DFT results

Within DFT-r2SCAN, tetragonal In3 S6 Sc1 (001) (space group I4₁/amd) is found to have an ionization potential of 6.19 eV.
monoclinic K1 Nd1 O3 Pd1 (001) (space group C2/m) was studied in DFT-r2SCAN, where its surface energy σ equals 0.45 J/m2.